Calculated properties

## tetragonal TiFe₃In₂ in P4/mmm, no. 123
PET-OMat-S (machine-learned potential) results
elastic modulus C44: 68.45 GPa
VRH Poisson's ratio: 0.247
longitudinal sound velocity v_l (polycrystalline): 4.099 km/s
transverse acoustic velocity v_T in polycrystalline form: 2.377 km/s
Θ_D (elastic): 317.9 K

## ZnCd4S3Se2 in R3m
PET-OMAD-S (machine-learned potential) results
elastic modulus C44: 15.77 GPa
VRH Poisson's ratio: 0.358
longitudinal sound velocity v_l (polycrystalline): 4.017 km/s
transverse acoustic velocity v_T in polycrystalline form: 1.890 km/s
Θ_D (elastic): 216.9 K

## tetragonal Pb₅MgSe₃S₃ in P4/mmm, no. 123
PET-MAD-S 1.6 (machine-learned potential) results
elastic modulus C44: 9.16 GPa
VRH Poisson's ratio: 0.312
longitudinal sound velocity v_l (polycrystalline): 3.289 km/s
transverse acoustic velocity v_T in polycrystalline form: 1.720 km/s
Θ_D (elastic): 190.8 K

## Nb8V in I4/mmm
PET-MAD-S 1.6 (machine-learned potential) results
elastic modulus C44: 7.67 GPa
VRH Poisson's ratio: 0.437
longitudinal sound velocity v_l (polycrystalline): 4.098 km/s
transverse acoustic velocity v_T in polycrystalline form: 1.367 km/s
Θ_D (elastic): 177.6 K

## rock-salt NbC in Fm-3m
HSE06 hybrid DFT results
elastic modulus C44: 195.6 GPa
VRH Poisson's ratio: 0.219
longitudinal sound velocity v_l (polycrystalline): 8.996 km/s
transverse acoustic velocity v_T in polycrystalline form: 5.399 km/s
Θ_D (elastic): 798.6 K
measured: C44 150 GPa (rock salt, single crystal), Poisson's ratio 0.22 (298 K), Debye temperature 742 K (from elastic constants, per gram-atom basis, average or preferred value)

## tetragonal Mn₈FeCoZn₂ in I4/mmm, no. 139
PET-OMat-S (machine-learned potential) results
remark: not the ground state
elastic modulus C44: 99.37 GPa
VRH Poisson's ratio: 0.251
longitudinal sound velocity v_l (polycrystalline): 4.969 km/s
transverse acoustic velocity v_T in polycrystalline form: 2.864 km/s
Θ_D (elastic): 412.9 K

## MoCo7 in P-6m2
DFT (PBEsol) results
elastic modulus C44: 115.7 GPa
VRH Poisson's ratio: 0.287
longitudinal sound velocity v_l (polycrystalline): 6.633 km/s
transverse acoustic velocity v_T in polycrystalline form: 3.627 km/s
Θ_D (elastic): 545.7 K

## cubic Fe₃CuO in Pm3̄m, no. 221
DFT (PBEsol) results
elastic modulus C44: 63.05 GPa
maximum site-projected spin moment: 2.265 Bohr magnetons
VRH Poisson's ratio: 0.318
longitudinal sound velocity v_l (polycrystalline): 6.355 km/s
transverse acoustic velocity v_T in polycrystalline form: 3.284 km/s
Θ_D (elastic): 497.9 K